Mg3SnSe2Te2 [P4/mmm, no. 123] | HSE06 | calculated band gap 0.00 eV
Cu2HgSiS2TeSe [P1, no. 1], (001) biaxial strain, ε = -3% | PBEsol | calculated band gap 0.33 eV
TeAsI [P21/m], +2.4% biaxial strain in the (100) plane, other dimensions held | CAM-B3LYP | calculated band gap 3.52 eV
Ba2Bi2O5 [P21/c], +1.5% uniaxial strain along [010] | r2SCAN+D4 | calculated band gap 2.25 eV
Mn2P2O7 [P21/c] | PBEsol+SOC | calculated band gap 1.79 eV
sigma-Ta2Al [P42/mnm, no. 136], uniaxial [100] strain of -0.5% | r2SCAN | calculated band gap 0.00 eV [lab value: unstrained Ta2Al (P42/mnm): band gap = 0 eV (metallic, no gap)]
Nb6MoPd [Cmmm] | LDA | calculated band gap 0.00 eV
MoRe2B4 [Immm] | SCAN+rVV10 | calculated band gap 0.00 eV